First-principles data

Sr2TaN3 (space group No. 15) by HSE → computed widest band gap in the vicinity of the Fermi level 3.530 eV, computed E_gap (HOMO-LUMO) 3.530 eV